| Formula | System | Method | Remark | Result |
|---|---|---|---|---|
| C on O's site with added H near the interface of amorphous Al2O3 on bixbyite In2O3(001) | 2.5 Å into the bixbyite In2O3 from interface 1 | DFT-r2SCAN | one site in one model; includes a wider rearrangement of the stack; the passivant doesn't stay bonded at the defect; its depth differs with its charge; not checked against measurements | binding energy of H relative to a free H atom (positive if bound), charge state +4 before and after binding 1.90 eV; binding energy of H relative to a free H atom (positive if bound), charge state +3 before and after binding 3.98 eV |
| N on Si's site with added H near the interface of nitrided SiO2 on Si(001) | in the silicon, 2.6 Å away from interface 1 | DFT-HSE06 | one site in one model; includes a wider rearrangement of the stack; its rebonding leaves an atom further out short of a bond; the passivant doesn't stay bonded at the defect; not checked against measurements | binding energy of H relative to a free H atom (positive if bound), charge state +1 before and after binding 4.03 eV; binding energy relative to an isolated H atom with the Fermi level at the Si valence band maximum (positive = bound) 4.03 eV |
| oxygen vacancy with an added hydrogen atom near the interface of SiO₂ deposited on the polar faces of GaN | a-SiO₂/GaN(0001) Ga-face, interface 1, 5.8 Å into the a-SiO₂ | HISS | one site in one model; includes a wider rearrangement of the stack; not checked against measurements | binding energy of H relative to a free H atom (positive if bound), charge state +1 before and after binding 4.33 eV |
| Si-site P complexed with H in the vicinity of the Si(001)–Al₂O₃ interface | top interface Al₂O₃/Si(001), no. 1, 3.2 Å on the Si side | DFT-r2SCAN | one site in one model; includes a wider rearrangement of the stack; the passivant doesn't stay bonded at the defect; not checked against measurements | binding energy relative to an isolated H atom with the Fermi level at the Si valence band maximum (positive = bound) 1.29 eV; Eb vs. free H atom (EF at Si midgap, positive if bound) 1.67 eV; energy required to remove H as a free atom with EF at the bottom of the Si conduction band 2.05 eV |
| near-interface V_O–H defect in the Al₂O₃/GaN(0001) stack | a-Al₂O₃/GaN(0001) Ga-face, interface 1, 2.7 Å into the a-Al₂O₃ | DFT-r2SCAN | one site in one model; a nearby site is lower; a lower state of another sort isn't counted; not checked against measurements | binding energy of H relative to a free H atom (positive if bound), charge state 0 before and after binding 1.92 eV |
| Si on Ga's site with added H near the interface of Al2O3 on cation-terminated In0.5Ga0.5As(001) | 3.7 Å inside In₀.₅Ga₀.₅As from interface 1, the cation-terminated top In₀.₅Ga₀.₅As (001) surface capped by Al₂O₃ | DFT-HSE06 | one site in one model; the passivant doesn't stay bonded at the defect; includes a wider rearrangement of the stack; not checked against measurements | binding energy relative to an isolated H atom (positive if bound) with the Fermi level at the valence band maximum of In₀.₅Ga₀.₅As 1.90 eV; Eb vs. free H atom (EF = Ev + Eg/2 in In₀.₅Ga₀.₅As, > 0 if bound) 1.64 eV |